DFT results

r²SCAN gives Yb₃Zn₁₁ [Immm] an E_f of -0.33 eV per atom. r²SCAN gives Am₈Sb₃O₈ [C2/m] an E_f of -2.58 eV per atom. r²SCAN gives YRu₃Ga₂ [P6/mmm] an E_f of -0.36 eV per atom. r²SCAN gives GdInTeO₆ [P312] an E_f of -2.11 eV per atom. r²SCAN gives Sc2Zr4Sn3N3 [C2/c] an E_f of -1.29 eV per atom. r²SCAN gives Cu₂Pt₃O₈ [P1̄] an E_f of -0.60 eV per atom. r2SCAN+rVV10 gives K₂BaGeSe₄ [I4̄2m] an E_f of -1.34 eV per atom. r2SCAN+rVV10 predicts that PdC10N2H10Cl4 [C2/m] has an E_f of -0.24 eV per atom. r²SCAN predicts that Cm(SO₄)F [Pnma] has an E_f of -2.62 eV per atom. r2SCAN+rVV10 gives Cs2PdI6 [Fm-3m] an E_f of -0.94 eV per atom. r2SCAN+rVV10 gives BaIr4Bi12 [Im-3] an E_f of -0.19 eV per atom. r2SCAN+rVV10 predicts that TlSbH₂Cl₈ [P1̄] has an E_f of -0.89 eV per atom.